Simulation summary

Mg2InSbN4 (space group #31); HSE; computed energy gap: 2.24 eV
CaGeO3 (space group #15); HSE; computed energy gap: 5.20 eV